a-SiO2 terminated by OSi(CH3)3 (2.1 nm⁻²) and OH (2.1 nm⁻²), surface C atom (bonded to 3 H, and to C of the adsorbate; 1.2 Å above the adsorbate-free surface's top heavy atom) beside reacted acetone (turned into C4H9O (with CH3 from the slab, on Si)), adsorbate coverage of 0.69 per nm²
functional: HSE06 ΔSCF on r2SCAN+rVV10 geometries
remark: its lab check passed, but had no case like this; one small patch, and a learned potential made the glass; the surface is metastable, as it has a lower form; other products may be lower
binding energy Eb of the carbon 1s level with respect to the vacuum level of the surface without adsorbates (calibrated to one measured line): 289.52 eV